Ga7AlAs8 [F-43m], neutral Al vacancy, Al-rich; r²SCAN; defect formation energy 4.2 eV
BaTi4O6 [P4/mmm, no. 123], neutral O vacancy, O-rich; r²SCAN; defect formation energy 5.7 eV
K3Er4Cu5Te10 [Pmn2_1, no. 31], neutral Cu vacancy, Cu-rich; r²SCAN+rVV10; defect formation energy -0.4 eV
PrIr2Zn4 [P42/mnm], neutral Pr vacancy, Pr-rich; r²SCAN; defect formation energy 4.8 eV
HfSnO4 [Cmmm, no. 65], neutral Sn vacancy, Sn-rich; r²SCAN; defect formation energy 11.8 eV
Ca4Ag3Zn [Pmm2], neutral Ca vacancy, Ca-rich; r²SCAN; defect formation energy 2.0 eV
Zr2TiN2 [C2/m, no. 12], neutral N vacancy, N-rich; r²SCAN; defect formation energy 4.3 eV
Au2SbS2 [C2/m, no. 12], neutral S vacancy, S-rich; r²SCAN+rVV10; defect formation energy 1.5 eV
MgInCrSe4 [Imma, no. 74], neutral Cr vacancy, Cr-rich; r²SCAN; defect formation energy 4.7 eV
AlGeTe [R-3m, no. 166], neutral Al vacancy, Al-rich; r²SCAN+rVV10; defect formation energy 1.9 eV
Sr2Bi2O2Te3 [C2/m, no. 12], neutral Bi vacancy, Bi-rich; r²SCAN; defect formation energy 3.1 eV
Bi2Sn2Te5 [P-3m1, no. 164], neutral Te vacancy, Te-rich; r²SCAN+rVV10; defect formation energy 1.8 eV
colinowensite (Han purple), neutral O vacancy, O-rich; r²SCAN; defect formation energy 4.9 eV
Ti5NbO12 [C2/m, no. 12], neutral O vacancy, O-rich; r²SCAN; defect formation energy 5.2 eV
Sc7V9O24 [P1], neutral O vacancy, O-rich; r²SCAN; defect formation energy 5.6 eV
MgTi4N5 [Immm], neutral N vacancy, N-rich; r²SCAN; defect formation energy 3.1 eV
CuGa2AsTe2 [I-4m2, no. 119], neutral Cu vacancy, Cu-rich; r²SCAN; defect formation energy 0.1 eV
KCu2TaSe4 [Ama2], neutral Cu vacancy, Cu-rich; r²SCAN; defect formation energy 1.1 eV
CaBi2Te4 [R-3m, no. 166], neutral Te vacancy, Te-rich; r²SCAN+rVV10; defect formation energy 2.1 eV
Fe11Si5 [Pm-3m, no. 221], neutral Fe vacancy, Fe-rich; r²SCAN; defect formation energy 0.4 eV
Hf2CuN [Cmcm, no. 63], neutral N vacancy, N-rich; PBEsol; defect formation energy 4.1 eV
Li2Co3NbO8 [P6_3mc, no. 186], neutral O vacancy, O-rich; r²SCAN+rVV10; defect formation energy 3.9 eV
YMnW2O8 [P-1, no. 2], neutral O vacancy, O-rich; r²SCAN+U; defect formation energy 5.1 eV
SrTeO4 [Pbcn], neutral O vacancy, O-rich; r²SCAN; defect formation energy 2.2 eV